formula; space group; functional; result
MgPd2Sb; P63/mmc, No. 194; DFT (r2SCAN); "CIELAB lightness L* 75; redness (a*) 0.00; b* 7; C*_ab 7"
K2O15Si6U; C2/c, No. 15; r²SCAN+U; "absolute local spin moment on U including SOC 1.57 μB; net spin moment μ_S from a spin-orbit calculation 1.89 μB per formula unit"